DFT results

| formula | symmetry | case | method | surface energy σ [J m⁻²] |
|---|---|---|---|---|
| KBa₃AgHgBi₂ | Pmm2 | (101) facet | r2SCAN+rVV10 | 0.47 |